When the reaction Ti(CH3)Cl3(g) + 2 SiCl4(g) + 6 H2(g) → TiSi2(s) + CH4(g) + 11 HCl(g) is calculated with rev-vdW-DF2 (remark: this method missed its lab check, putting depositions too far uphill), the E_elec(products) − E_elec(reactants) is 7.16 eV, the Gibbs free energy of reaction at 200 °C and 1 bar partial pressure of each gas is 5.14 eV, the Gibbs free energy of reaction at 300 °C and 1 bar partial pressure of each gas is 4.69 eV and the Gibbs free energy of reaction at 400 °C and 1 bar partial pressure of each gas is 4.25 eV.
When an O atom (bonded to 1 In and 2 Ga; 3.04 Å from the defect) at an O vacancy (charge 0; the missing O was bonded to 1 In and 2 Ga; nearest metals Ga at 1.6 Å, Ga at 1.9 Å, In at 2.0 Å, Ga at 3.2 Å and In at 3.2 Å) in amorphous ternary oxide containing indium and gallium in a mole ratio of 3 to 1 is calculated with r2SCAN meta-GGA (remark: such values missed their lab check; a learned potential made the glass), the oxygen-17 quadrupolar coupling C_Q is 4.33 MHz and the quadrupolar asymmetry is 0.76.
When gaseous HfCl4(AsH3) (name: (arsine)tetrachlorohafnium) is calculated with ωB97X-D3(BJ), the shortest centre–ligand Hf–Cl bond distance is 2.335 Å, the longest Hf–Cl distance from the central atom to a ligand is 2.347 Å, the Hf–As distance is 2.869 Å, the smallest As–Hf–Cl bond angle is 80 deg, the largest As–Hf–Cl bond angle is 180 deg and the smallest Cl–Hf–Cl bond angle is 100 deg.
We ran PBEsol (partly with r2SCAN force constants) + T-matrix and Boltzmann transport on substitutional Be (BeGe) in Ge (-2 charge state, excluding phonon scattering by free carriers) (remark: the same calculation in r2SCAN missed its lab check on dopants that give free carriers; from a small supercell, whose images affect the defect strongly; the host's gap nearly or wholly closes in this functional) and found that its number density of defects degrading the 300 K lattice thermal conductivity by 10% is 3.8e+19 per cm³ and its number density of defects degrading the 300 K lattice thermal conductivity by 50% is 5.7e+20 per cm³.